Fe8Zn (space group I4/mmm) / r²SCAN, with independent particles / extinction coefficient k of the film at 193 nm 1.27 / real part of the film's complex refractive index at 193 nm 1.24 / thickness for OD 3 at 193 nm 87 nm
La6Pt4Bi (space group Cmcm) / r²SCAN, with independent particles / extinction coefficient k of the film at 193 nm 1.84 / real part of the film's complex refractive index at 193 nm 1.07 / thickness for OD 3 at 193 nm 61 nm
Ba2P7Cl (space group P21/m) / r²SCAN with the gap of HSE06, with independent particles / extinction coefficient k of the film at 193 nm 2.24 / real part of the film's complex refractive index at 193 nm 2.46
PbGeS2 (space group R3m) / r²SCAN+rVV10 with the gap of HSE06, with independent particles / extinction coefficient k of the film at 193 nm 1.97 / real part of the film's complex refractive index at 193 nm 0.96
MnPtZn2 (space group Pmmn) / r²SCAN, with independent particles / extinction coefficient k of the film at 193 nm 1.93 / real part of the film's complex refractive index at 193 nm 1.36 / thickness for OD 3 at 193 nm 57 nm
Hg2Tl7 (space group P-3m1) / r²SCAN, with independent particles / extinction coefficient k of the film at 193 nm 1.52 / real part of the film's complex refractive index at 193 nm 0.61 / thickness for OD 3 at 193 nm 77 nm
Er2NiGe (space group Amm2) / r²SCAN, with independent particles / extinction coefficient k of the film at 193 nm 1.96 / real part of the film's complex refractive index at 193 nm 1.57 / thickness for OD 3 at 193 nm 55 nm
Fe7InN2 (space group Fm-3m) / r²SCAN, with independent particles / extinction coefficient k of the film at 193 nm 2.23 / real part of the film's complex refractive index at 193 nm 1.41 / thickness for OD 3 at 193 nm 49 nm
PbBi2Se4 (space group R-3m) / r²SCAN with the gap of HSE06, with independent particles / extinction coefficient k of the film at 193 nm 1.56 / real part of the film's complex refractive index at 193 nm 0.86
Sr4Te3 (space group Pm-3m) / r²SCAN with the gap of HSE06, with independent particles / extinction coefficient k of the film at 193 nm 1.60 / real part of the film's complex refractive index at 193 nm 1.79 / thickness for OD 3 at 193 nm 67 nm
BaGdSb (space group I4/mmm) / r²SCAN, with independent particles / extinction coefficient k of the film at 193 nm 1.90 / real part of the film's complex refractive index at 193 nm 1.28 / thickness for OD 3 at 193 nm 58 nm
Zr6ZnO (space group P-1) / r²SCAN, with independent particles / extinction coefficient k of the film at 193 nm 1.94 / real part of the film's complex refractive index at 193 nm 1.16 / thickness for OD 3 at 193 nm 57 nm
Y3CBi (space group Pm-3m) / r²SCAN+rVV10, with independent particles / extinction coefficient k of the film at 193 nm 1.94 / real part of the film's complex refractive index at 193 nm 1.13
Hf3Rh4Si4 (space group Immm) / r²SCAN, with independent particles / extinction coefficient k of the film at 193 nm 1.96 / real part of the film's complex refractive index at 193 nm 2.22 / thickness for OD 3 at 193 nm 53 nm
Y2CF2 (space group P-3m1) / r²SCAN with the gap of HSE06, with independent particles / extinction coefficient k of the film at 193 nm 0.82 / real part of the film's complex refractive index at 193 nm 2.30
YAuAl (space group Pnma) / r²SCAN, with independent particles / extinction coefficient k of the film at 193 nm 2.21 / real part of the film's complex refractive index at 193 nm 1.58 / thickness for OD 3 at 193 nm 49 nm
CrNi6Ga (space group P4/mmm) / r²SCAN, with independent particles / extinction coefficient k of the film at 193 nm 1.93 / real part of the film's complex refractive index at 193 nm 1.41
O3-sodium chromium oxide / r²SCAN+U with the gap of HSE06, with independent particles / extinction coefficient k of the film at 193 nm 0.24 / real part of the film's complex refractive index at 193 nm 2.55
GaIrO4 (space group I41md) / r²SCAN, with independent particles / extinction coefficient k of the film at 193 nm 1.24 / real part of the film's complex refractive index at 193 nm 2.41 / thickness for OD 3 at 193 nm 83 nm
sulphotsumoite (Bi3Te2S) / r²SCAN+rVV10, with independent particles / extinction coefficient k of the film at 193 nm 1.31 / real part of the film's complex refractive index at 193 nm 1.14
Zr2B (space group Cmcm) / r²SCAN, with independent particles / extinction coefficient k of the film at 193 nm 2.01 / real part of the film's complex refractive index at 193 nm 1.45 / thickness for OD 3 at 193 nm 54 nm
Hf2AsTe2 (space group R-3m) / r²SCAN, with independent particles / extinction coefficient k of the film at 193 nm 1.90 / real part of the film's complex refractive index at 193 nm 1.90 / thickness for OD 3 at 193 nm 56 nm
zinc manganese oxide (space group I41/amd) / r²SCAN+U with the gap of HSE06, with independent particles / extinction coefficient k of the film at 193 nm 1.00 / real part of the film's complex refractive index at 193 nm 2.46
LiFeP (space group P4/nmm) / r²SCAN, with independent particles / extinction coefficient k of the film at 193 nm 1.61 / real part of the film's complex refractive index at 193 nm 1.83 / thickness for OD 3 at 193 nm 66 nm
Y6VO12 (space group R-3) / r²SCAN, with independent particles / extinction coefficient k of the film at 193 nm 0.45 / real part of the film's complex refractive index at 193 nm 2.20
cupric chromite (space group I41/amd) / r²SCAN+U with the gap of HSE06, with independent particles / extinction coefficient k of the film at 193 nm 0.53 / real part of the film's complex refractive index at 193 nm 2.47
Hf4ZrN6 (space group Cmcm) / r²SCAN, with independent particles / extinction coefficient k of the film at 193 nm 1.57 / real part of the film's complex refractive index at 193 nm 2.66 / thickness for OD 3 at 193 nm 65 nm
Ni3Sn4 (space group C2/m) / r²SCAN, with independent particles / extinction coefficient k of the film at 193 nm 2.34 / real part of the film's complex refractive index at 193 nm 1.05
ZnNi3B4O10 (space group P1) / r²SCAN+U with the gap of HSE06, with independent particles / extinction coefficient k of the film at 193 nm 0.27 / real part of the film's complex refractive index at 193 nm 2.01
rhombohedral elemental bismuth / r²SCAN+D4, with independent particles / extinction coefficient k of the film at 193 nm 1.28 / real part of the film's complex refractive index at 193 nm 0.93
Al4C2SeS (space group I-4) / r²SCAN with the gap of HSE06, with independent particles / extinction coefficient k of the film at 193 nm 2.39 / real part of the film's complex refractive index at 193 nm 2.92
K3Ni2O4 (space group Cmcm) / r²SCAN+U with the gap of HSE06, with independent particles / extinction coefficient k of the film at 193 nm 0.94 / real part of the film's complex refractive index at 193 nm 1.81